zinc-blende-type GaN alloyed with Mg and Ge at cation fractions of 25% and 25%, respectively, cell and ions relaxed to zero stress, single Ga24Mg12Ge12N48 SQS cell by r²SCAN+rVV10 => ECN(Ga) 3.9, mean bond length at Ga sites 1.945 Å, ECN(Ge) 3.9, mean bond length at Ge sites 1.877 Å, ECN(Mg) 3.9, mean bond length at Mg sites 2.035 Å
beryllium and germanium co-doped GaN, hexagonal BN-like polymorph with planarity enforced, 8.33% and 8.33% of cation sites respectively, cell and ions relaxed to zero stress, single Ga40Be4Ge4N48 SQS cell by r²SCAN+rVV10 => ECN(Ga) 3.5, mean bond length at Ga sites 1.926 Å, ECN(Be) 3.0, mean bond length at Be sites 1.723 Å, ECN(Ge) 3.7, mean bond length at Ge sites 1.876 Å
rock salt-type GaN:Be,Zr (16.7% Be, 16.7% Zr, relative to all cations), cell and ions relaxed to zero stress, single Ga32Be8Zr8N48 SQS cell by r²SCAN+rVV10 => ECN(Ga) 5.0, mean bond length at Ga sites 2.068 Å, ECN(Zr) 5.6, mean bond length at Zr sites 2.194 Å, ECN(Be) 3.1, mean bond length at Be sites 1.702 Å
calcium and tin co-doped GaN, hexagonal BN-like polymorph with planarity enforced, 8.33% and 8.33% of cation sites respectively, cell and ions relaxed to zero stress, single Ga40Ca4Sn4N48 SQS cell by r²SCAN+rVV10 => ECN(Ga) 3.6, mean bond length at Ga sites 1.963 Å, ECN(Ca) 4.7, mean bond length at Ca sites 2.263 Å, ECN(Sn) 4.6, mean bond length at Sn sites 2.101 Å
cubic zinc-blende GaN with 4.17% of the cations substituted by Fe, cell and ions relaxed to zero stress, single Ga46Fe2N48 SQS cell by r²SCAN+rVV10 => ECN(Ga) 4.0, mean bond length at Ga sites 1.944 Å, ECN(Fe) 4.0, mean bond length at Fe sites 1.961 Å, ECN(N) 4.0, mean bond length at N sites 1.945 Å